Computed values

Ba2Mg4InSn3 (space group P-4m2) was studied in r²SCAN, where its bulk modulus equals 39.5 GPa and its universal elastic anisotropy index equals 0.09.